DFT results

Calculations on Li$_{2}$MgCdAs$_{2}$ (lithium magnesium cadmium arsenide) (P$\bar{4}$m2) with MN15-L yield a theoretical E$_{g}$ of 1.37 eV.